{"compound": "(CH3)3CNH2 adsorbed on Mo(110) precovered with 1.1 PhMe per nm²", "system": "1.75 nm² cell", "method": "RPBE//rev-vdW-DF2", "remark": "the same calculation in rev-vdW-DF2 missed its lab check on clean surfaces; the clean surface's cell may differ in width", "ΔΔE_ads vs. clean surface (positive = weaker binding) [eV]": 0.20}